Q: What does r²SCAN+rVV10 with HSE06 band edges give for P-4m2 Ga2AsP(001) [zincblende (100)] on P42/nmc ZrO2(001)?
A: The valence offset (film less substrate) is 4.25 eV and the conduction offset (film less substrate) is 0.316 eV.

Task: estimate the r²SCAN+rVV10 with HSE06 band edges result for Fm-3m GeTe(110) on Pmc21 ScAlN2(110) [wurtzite (10-10)], fit 2.
Answer: valence offset (film less substrate) 2.66 eV and conduction offset (film less substrate) -1.27 eV

Q: What does r²SCAN+rVV10 with HSE06 band edges give for R-3m RbSmSe2(10-14) on Fm-3m MgO(100) (remark: 4f levels left out)?
A: The valence offset (film less substrate) is 1.86 eV and the conduction offset (film less substrate) is -2.32 eV.

Q: What does r²SCAN+rVV10 with HSE06 band edges give for R3m GeTe(11-20) on R3m MoS2(0001)?
A: The valence offset (film less substrate) is 0.722 eV and the conduction offset (film less substrate) is 0.0164 eV.

Task: estimate the r²SCAN+rVV10 with HSE06 band edges result for P-3m1 ZrS2(0001) on P63/mmc MoSe2(0001), fit 2.
Answer: valence offset (film less substrate) -1.31 eV and conduction offset (film less substrate) -1.04 eV

Task: estimate the r²SCAN+rVV10 with HSE06 band edges result for I-42m Cu2CdSnS4(001) on Pm-3m PbTiO3(100).
Answer: valence offset (film less substrate) 0.664 eV and conduction offset (film less substrate) -0.973 eV

Q: What does r²SCAN+rVV10 with HSE06 band edges give for I222 Ag2BaSnS4(010) on R3m InSe(0001)?
A: The valence offset (film less substrate) is 0.503 eV and the conduction offset (film less substrate) is 0.699 eV.

Task: estimate the r²SCAN+rVV10 with HSE06 band edges result for P4mm BaTiO3(110) on I-42d CuInSe2(110).
Answer: valence offset (film less substrate) -2.55 eV and conduction offset (film less substrate) -0.00612 eV

Q: What does r²SCAN+rVV10 with HSE06 band edges give for Fm-3m BaO(100) on Pnma CaMnO3(010)?
A: The valence offset (film less substrate) is 0.701 eV and the conduction offset (film less substrate) is 2.02 eV.

Q: What does r²SCAN+rVV10 with HSE06 band edges give for Pnma BaI2(101) on Ia-3 Lu2O3(110)?
A: The valence offset (film less substrate) is 0.161 eV and the conduction offset (film less substrate) is -1.66 eV.

Q: What does r²SCAN+rVV10 with HSE06 band edges give for P4/nmm Bi2OS2(001) on R-3 La4Ti3O12(10-14)?
A: The valence offset (film less substrate) is 1.58 eV and the conduction offset (film less substrate) is -1.98 eV.

Q: What does r²SCAN+rVV10 with HSE06 band edges give for R-3 La4Ti3O12(0001) on P63/mmc MoS2(0001)?
A: The valence offset (film less substrate) is -0.665 eV and the conduction offset (film less substrate) is 2.38 eV.